BaIrRhO6 (P312); optPBE-vdW; volume per atom: 15.3 Å^3/atom
chalcopyrite-type ZnSnSb2, -1.5% [100] uniaxial strain; r2SCAN+SOC; volume per atom: 31.4 Å^3/atom
Ag5Cu3 (Amm2, #38); PET-OMAD-S (machine-learned potential); volume per atom: 14.7 Å^3/atom
orthorhombic ZnSiN2 (Pna2_1, #33); CHGNet 0.3.0 (machine-learned potential); volume per atom: 10.6 Å^3/atom
HfFe5 (F-43m, #216), +2% equibiaxial strain in (001); DFT-LDA; volume per atom: 12.2 Å^3/atom
BaCaAl4O8 (Pm), -1.5% biaxial strain in the (100) plane; PET-OMat-S (machine-learned potential); volume per atom: 11.4 Å^3/atom
TaPtS2Te2 (P2/m, #10); DFT-LDA (remark: doubtful: it relaxed to a cell whose proportions differ from the given one's by over 8%); volume per atom: 20.8 Å^3/atom
In5GaAl2N2P6 (Cm, #8), -1% [001] uniaxial strain; MACE-MPA-0 (machine-learned potential); volume per atom: 21.4 Å^3/atom